Sc(acac)3 adsorbed on Al/Sc-terminated Al3Sc(111) precovered with 6.9 H per nm², 2.03 nm² cell, acac: acetylacetonate by rev-vdW-DF2 (remark: the search may have missed a lower arrangement of the layer) → minimum adsorbate–surface Sc–Al distance 3.09 Å, minimum adsorbate–surface C–Sc distance 2.46 Å, minimum adsorbate–surface O–Al distance 1.87 Å, minimum adsorbate–surface C–Al distance 2.14 Å, minimum adsorbate–surface O–Sc distance 2.24 Å, longest carbon-carbon bond length in the adsorbate 1.53 Å